First-principles data

Crystal & Space group & Functional & Remark & Bulk over shear modulus & Longitudinal sound speed [km/s] & Transverse sound speed [km/s] & Mean sound speed [km/s] & Debye temperature [K] & Minimum lattice thermal conductivity [W/(m K)] \\
\hline
Al2Fe6C & P4/mmm, tetragonal & r²SCAN & metallic, and in good metals electrons carry most of the heat & 2.05 & 6.39 & 3.47 & 3.88 & 511 & 1.5 \\
Ag3Zn & P4/mmm & r²SCAN & metallic, and in good metals electrons carry most of the heat & 3.83 & 3.80 & 1.67 & 1.89 & 221 & 0.62 \\
NbMn3Ga2C2 & P3m1 & r²SCAN & metallic, and in good metals electrons carry most of the heat & 1.49 & 6.26 & 3.73 & 4.13 & 533 & 1.4 \\
InPS4 & P-1, triclinic & r²SCAN+rVV10 & - & 1.72 & 3.33 & 1.91 & 2.12 & 221 & 0.49 \\
RhNi4Hf & F-43m, cubic & r²SCAN & metallic, and in good metals electrons carry most of the heat & 2.01 & 5.63 & 3.08 & 3.43 & 441 & 1.2 \\
RuCoSc4 & P4/mmm, tetragonal & r²SCAN & metallic, and in good metals electrons carry most of the heat & 1.68 & 5.49 & 3.16 & 3.51 & 388 & 0.91 \\
IrRhLaO6 & P-31c, trigonal & r²SCAN & - & 3.29 & 5.37 & 2.50 & 2.81 & 352 & 1.0 \\
SnPtBaSi2 & I4mm, tetragonal & r²SCAN & metallic, and in good metals electrons carry most of the heat & 1.86 & 4.39 & 2.45 & 2.73 & 289 & 0.65 \\
GdNiIn2 & Cmcm & r²SCAN & metallic, and in good metals electrons carry most of the heat & 2.11 & 3.98 & 2.14 & 2.39 & 259 & 0.61 \\
Co2GaGe & P4/mmm & r²SCAN & metallic, and in good metals electrons carry most of the heat & 3.33 & 5.28 & 2.44 & 2.75 & 360 & 1.1 \\
CuLa2SbS5 & Ima2, orthorhombic & r²SCAN & - & 1.81 & 4.62 & 2.61 & 2.90 & 310 & 0.70 \\
NaMoP2O7 & P21/c & r²SCAN+U & - & 1.67 & 5.90 & 3.41 & 3.78 & 485 & 1.3 \\
cryolite-type YK3F6 & P21/c, monoclinic & r²SCAN & - & 2.46 & 4.30 & 2.21 & 2.47 & 279 & 0.69 \\
Nb2Y5O12 & C2/m, monoclinic & r²SCAN & - & 2.22 & 6.95 & 3.68 & 4.12 & 516 & 1.4 \\
RhAuSe2 & R-3m, rhombohedral & r²SCAN & - & 3.48 & 3.89 & 1.77 & 2.00 & 213 & 0.53 \\
Y3GaSi & Cmmm & r²SCAN & metallic, and in good metals electrons carry most of the heat & 1.53 & 5.23 & 3.09 & 3.42 & 350 & 0.75 \\
Al2Cu3Pd3 & Pmmm, orthorhombic & r²SCAN & metallic, and in good metals electrons carry most of the heat & 2.60 & 5.39 & 2.72 & 3.05 & 384 & 1.1 \\
FeMnP2 & Pmc21, orthorhombic & r²SCAN & metallic, and in good metals electrons carry most of the heat & 1.16 & 7.25 & 4.60 & 5.06 & 661 & 1.8 \\
BeSO4 & I-4, tetragonal & r²SCAN & - & 0.99 & 5.86 & 3.84 & 4.21 & 553 & 1.5 \\
AuPdV & I4mm, tetragonal & r²SCAN & metallic, and in good metals electrons carry most of the heat & 2.67 & 4.29 & 2.15 & 2.41 & 287 & 0.77 \\
Ga3YBaO7 & Cmm2, orthorhombic & r²SCAN & - & 2.46 & 5.49 & 2.82 & 3.16 & 386 & 1.0 \\
TcCsO4 & Pnma, orthorhombic & r²SCAN & - & 2.23 & 2.55 & 1.35 & 1.51 & 165 & 0.39 \\
Bi3InMgLa & P21/m, monoclinic & r²SCAN+rVV10 & metallic, and in good metals electrons carry most of the heat & 2.14 & 2.79 & 1.49 & 1.67 & 158 & 0.33 \\
PtCaTeO6 & P312, trigonal & r²SCAN & - & 2.06 & 5.41 & 2.94 & 3.28 & 414 & 1.1 \\
C7H7N5O2S & P-1, triclinic & r²SCAN+rVV10 & - & 1.85 & 3.64 & 2.04 & 2.27 & 311 & 0.91 \\
Ga2Pt3Pd3 & Pmmm, orthorhombic & r²SCAN & metallic, and in good metals electrons carry most of the heat & 3.57 & 4.40 & 1.99 & 2.24 & 272 & 0.77 \\
NiSc2Ge3 & Cm, monoclinic & r²SCAN & metallic, and in good metals electrons carry most of the heat & 2.42 & 5.18 & 2.67 & 2.99 & 348 & 0.89 \\
GaPtRuFe & F-43m, cubic & r²SCAN & metallic, and in good metals electrons carry most of the heat & 3.18 & 4.96 & 2.33 & 2.63 & 326 & 0.93 \\
Ag3Ca2Ba & P4/mmm, tetragonal & r²SCAN & metallic, and in good metals electrons carry most of the heat & 2.25 & 3.21 & 1.70 & 1.90 & 187 & 0.40 \\
SrCa2YS4 & P2/m & r²SCAN & metallic, and in good metals electrons carry most of the heat & 1.48 & 6.11 & 3.64 & 4.03 & 419 & 0.91 \\
TaSn2Se6 & C2/m, monoclinic & r²SCAN+rVV10 & metallic, and in good metals electrons carry most of the heat & 1.74 & 2.99 & 1.70 & 1.89 & 190 & 0.41 \\
VAgP2S6 & P2/c, monoclinic & r²SCAN+rVV10 & - & 2.13 & 3.91 & 2.10 & 2.34 & 255 & 0.60 \\